Simulation summary

Rh2PdSn (I4/mmm, no. 139) was studied in HSE, where its near-Fermi-level density of states (DOS, window half-width ≈ 0.2 eV) equals 0.873 states/eV per atom and its mean carrier speed at the Fermi energy equals 4.147 10⁵ m/s.
W2IrRh (I4/mmm, no. 139) was studied in vdW-DF-cx, where its near-Fermi-level density of states (DOS, window half-width ≈ 0.2 eV) equals 0.451 states/eV per atom and its mean carrier speed at the Fermi energy equals 7.326 10⁵ m/s.
Within HSE, MnAu5 (Cmmm) is found to have a near-Fermi-level density of states (DOS, window half-width ≈ 0.2 eV) of 0.274 states/eV per atom, a spin polarization near the Fermi level of -13.86 % and a maximum site-projected spin moment of 4.614 μB.
nickel monotelluride (R-3m, no. 166) (-2% strain applied along the [1-100] axis) was studied in DFT-LDA, where its near-Fermi-level density of states (DOS, window half-width ≈ 0.2 eV) equals 0.663 states/eV per atom and its mean carrier speed at the Fermi energy equals 5.121 10⁵ m/s.